First-principles data

## amorphous Ga-Zn oxide (Ga:Zn = 5:1), Ga atom (bonded to 5 O at 1.87 to 2.09 Å), defect-free, quenched sample 3
LAK on r²SCAN geometries results
remark: such values missed their lab check; a learned potential made the glass
⁷¹Ga quadrupole coupling C_Q (eQV_zz/h): 15.8 MHz

## zinc blende Zn₀.₆₇Mg₀.₃₃O doped with 16.7% Sr on the cation sites, stress-free, one quasi-random Zn24Mg16Sr8O48 cell
LDA results
remark: not checked against measurements
cell parameter a: 4.632 Å